Computed values

TiVO$_4$ (P$\bar{4}$2$_1$m, tetragonal) | DFT-PBE | lowest optical phonon frequency at Γ (imaginary shown as negative) -62.65 cm⁻¹
ScZnAlO$_4$ (R3m, rhombohedral) | MACE-MPA-0 (machine-learned potential) | lowest optical phonon frequency at Γ (imaginary shown as negative) 86.61 cm⁻¹
ordered Ta$_{0.5}$Nb$_{0.5}$P (Pmm2, orthorhombic) | MACE-MPA-0 (machine-learned potential) | lowest optical phonon frequency at Γ (imaginary shown as negative) 79.98 cm⁻¹
Fe$_2$Ni (I4/mmm, tetragonal) | PET-OMat-S (machine-learned potential) | lowest optical phonon frequency at Γ (imaginary shown as negative) 151.4 cm⁻¹